According to PBE0-D3(BJ)//ωB97X-D3(BJ), the gas-phase dissociative electron attachment e⁻ + YCl3(PH3) → YCl2(PH3)⁻ (as loosely held pieces) + Cl (remark: not checked against measurements; a ground state's spin is unsure) has a minimum energy thermochemically required for the reaction at 0 K of 4.63 eV.

At the CCSD(T)//ωB97X-D3(BJ) level, the gas-phase ion-pair formation e⁻ + BH(NMe3) → B(NMe3)⁺ + H⁻ + e⁻ (remark: not checked against measurements; a ground state's spin is unsure) shows a minimum energy thermochemically required for the reaction at 0 K of 8.03 eV.

At the r2SCAN-D4//ωB97X-D3(BJ) level, the gas-phase dissociative electron attachment e⁻ + OEt → C2H5⁻ + O (parent molecule: ethoxyl radical) (remark: not checked against measurements; a structure keeps a stray imaginary mode) shows a minimum energy thermochemically required for the reaction at 0 K of 4.42 eV.

According to CCSD(T)//ωB97X-D3(BJ), the gas-phase dissociative ionization e⁻ + TaMe2 → TaMe⁺ + CH3 + 2 e⁻ (remark: not checked against measurements; spin-contaminated) has a minimum energy thermochemically required for the reaction at 0 K of 9.95 eV.

At the r2SCAN-D4//ωB97X-D3(BJ) level, the dissociative attachment of a free electron to SeS2 (gas phase, products SeS⁻ and S) (remark: not checked against measurements) shows a minimum energy thermochemically required for the reaction at 0 K of 0.81 eV.

According to B2GP-PLYP-D3(BJ)//ωB97X-D3(BJ), the gas-phase ion-pair formation e⁻ + AlCl2(NHMe) → AlCl(NHMe)⁺ + Cl⁻ + e⁻ (remark: not checked against measurements) has a minimum energy thermochemically required for the reaction at 0 K of 8.68 eV.

At the ωB97M-V//ωB97X-D3(BJ) level, the gas-phase DEA pathway from AlCl2(NCO) to the fragment anion NCO⁻ and its neutral counterpart AlCl2 (remark: not checked against measurements) shows a minimum energy thermochemically required for the reaction at 0 K of 1.72 eV.

At the CCSD(T)//ωB97X-D3(BJ) level, the gas-phase dissociative ionization e⁻ + disilazane → SiH3NH + SiH3⁺ + 2 e⁻ (remark: not checked against measurements) shows a minimum energy thermochemically required for the reaction at 0 K of 12.74 eV.

At the CCSD(T)//ωB97X-D3(BJ) level, the gas-phase dissociative ionization e⁻ + Si5H12 → Si(SiH3)3 + SiH3⁺ + 2 e⁻ (remark: not checked against measurements) shows a minimum energy thermochemically required for the reaction at 0 K of 11.22 eV.

At the CCSD(T)//ωB97X-D3(BJ) level, the gas-phase dissociative electron attachment e⁻ + AlMeCl2 → AlMeCl⁻ + Cl (remark: not checked against measurements) shows a minimum energy thermochemically required for the reaction at 0 K of 3.53 eV.

At the ωB97M-V//ωB97X-D3(BJ) level, the gas-phase dissociative electron attachment e⁻ + GaClI → GaI + Cl⁻ (remark: not checked against measurements) shows a minimum energy thermochemically required for the reaction at 0 K of -1.42 eV.

At the CCSD(T)//ωB97X-D3(BJ) level, the dissociative attachment of a free electron to ZrF(OH)3 (gas phase, products Zr(OH)3⁻ and F) (remark: not checked against measurements) shows a minimum energy thermochemically required for the reaction at 0 K of 6.33 eV.

According to PBE0-D3(BJ)//ωB97X-D3(BJ), the gas-phase ion-pair formation e⁻ + SnCl3(NHtBu) → SnCl3⁻ + NHtBu⁺ (rearranged) + e⁻ (remark: not checked against measurements) has a minimum energy thermochemically required for the reaction at 0 K of 3.69 eV.

At the ωB97M-V//ωB97X-D3(BJ) level, the gas-phase ion-pair formation e⁻ + GeF4(NCMe) → GeF3(NCMe)⁺ + F⁻ + e⁻ (NCMe: acetonitrile) (remark: not checked against measurements) shows a minimum energy thermochemically required for the reaction at 0 K of 8.65 eV.

According to r2SCAN-D4//ωB97X-D3(BJ), the electron-impact fragmentation of MoF5(NCO) gas into the cation MoF4(NCO)⁺ and the atomic anion F⁻ (remark: not checked against measurements) has a minimum energy thermochemically required for the reaction at 0 K of 9.76 eV.

At the PBE0-D3(BJ)//ωB97X-D3(BJ) level, the gas-phase dissociative electron attachment e⁻ + Al(NMe2)2 → Al(NMe2) + NMe2⁻ (remark: not checked against measurements) shows a minimum energy thermochemically required for the reaction at 0 K of 1.57 eV.

According to PBE0-D3(BJ)//ωB97X-D3(BJ), the gas-phase DEA reaction e⁻ + FeO → Fe⁻ + O (remark: not checked against measurements) has a minimum energy thermochemically required for the reaction at 0 K of 3.90 eV.

According to ωB97M-V//ωB97X-D3(BJ), the gas-phase dissociative electron attachment e⁻ + Ru(CO)3(PMe3) → Ru(CO)3⁻ + PMe3 (remark: not checked against measurements) has a minimum energy thermochemically required for the reaction at 0 K of 0.47 eV.

At the PBE0-D3(BJ)//ωB97X-D3(BJ) level, the gas-phase ion-pair formation e⁻ + Ir(hfac)(cod) → Ir(cod)⁺ + hfac⁻ + e⁻ (cod: 1,5-cyclooctadiene, hfac: hexafluoroacetylacetonato) (remark: not checked against measurements) shows a minimum energy thermochemically required for the reaction at 0 K of 7.19 eV.

According to PBE0-D3(BJ)//ωB97X-D3(BJ), the gas-phase dissociative electron attachment e⁻ + SeMe(iPr) → SeMe + iPr⁻ (remark: not checked against measurements) has a minimum energy thermochemically required for the reaction at 0 K of 2.83 eV.

At the r2SCAN-D4//ωB97X-D3(BJ) level, the dissociative attachment of a free electron to NiOCl (gas phase, products NiCl⁻ and O) (remark: not checked against measurements; a ground state's spin is unsure) shows a minimum energy thermochemically required for the reaction at 0 K of 2.63 eV.

At the r2SCAN-D4//ωB97X-D3(BJ) level, the gas-phase dissociative electron attachment e⁻ + InMe(NH2)2 → InMe(NH2)⁻ + NH2 (remark: not checked against measurements; a structure keeps a stray imaginary mode) shows a minimum energy thermochemically required for the reaction at 0 K of 1.48 eV.

According to r2SCAN-D4//ωB97X-D3(BJ), the gas-phase dissociative electron attachment e⁻ + RuH2Cl → RuHCl⁻ + H (remark: not checked against measurements; a species has a lower, rearranged form) has a minimum energy thermochemically required for the reaction at 0 K of 0.49 eV.

At the PBE0-D3(BJ)//ωB97X-D3(BJ) level, the gas-phase dissociative ionization e⁻ + AlH2Me → AlHMe⁺ + H + 2 e⁻ (remark: not checked against measurements) shows a minimum energy thermochemically required for the reaction at 0 K of 10.07 eV.

At the r2SCAN-D4//ωB97X-D3(BJ) level, the gas-phase ion-pair formation e⁻ + SH(NEt2) → SH⁻ + NEt2⁺ (rearranged) + e⁻ (remark: not checked against measurements) shows a minimum energy thermochemically required for the reaction at 0 K of 5.29 eV.

According to PBE0-D3(BJ)//ωB97X-D3(BJ), the gas-phase dissociative ionization e⁻ + GeMe3(dmae) → GeMe3 + dmae⁺ (rearranged) + 2 e⁻ (dmae: 2-dimethylaminoethoxo) (remark: not checked against measurements) has a minimum energy thermochemically required for the reaction at 0 K of 8.78 eV.

According to B2GP-PLYP-D3(BJ)//ωB97X-D3(BJ), dissociative electron ionisation of an isolated InBr molecule into In⁺, neutral Br and 2 outgoing electrons (remark: not checked against measurements) has a minimum energy thermochemically required for the reaction at 0 K of 9.64 eV.

According to CCSD(T)//ωB97X-D3(BJ), the gas-phase dissociative ionization e⁻ + TaMeCl3 → TaMeCl2 + Cl⁺ + 2 e⁻ (remark: not checked against measurements; a ground state's spin is unsure) has a minimum energy thermochemically required for the reaction at 0 K of 17.48 eV.

At the B2GP-PLYP-D3(BJ)//ωB97X-D3(BJ) level, dissociative electron ionisation of an isolated WO(OH) molecule giving neutral W(OH), O⁺ and 2 outgoing electrons (remark: not checked against measurements; a ground state's spin is unsure) shows a minimum energy thermochemically required for the reaction at 0 K of 21.46 eV.

According to B2GP-PLYP-D3(BJ)//ωB97X-D3(BJ), the gas-phase dissociative electron attachment e⁻ + SeMe → Se + CH3⁻ (remark: not checked against measurements) has a minimum energy thermochemically required for the reaction at 0 K of 2.65 eV.

According to B2GP-PLYP-D3(BJ)//ωB97X-D3(BJ), the gas-phase DEA pathway from CH3CHFCH3 to the fragment anion CH3⁻ and its neutral counterpart CH3CHF (parent molecule: 2-fluoropropane) (remark: not checked against measurements) has a minimum energy thermochemically required for the reaction at 0 K of 3.83 eV.

At the PBE0-D3(BJ)//ωB97X-D3(BJ) level, the gas-phase dissociative electron attachment e⁻ + AlH(NEt2) → AlH⁻ + NEt2 (remark: not checked against measurements) shows a minimum energy thermochemically required for the reaction at 0 K of 2.14 eV.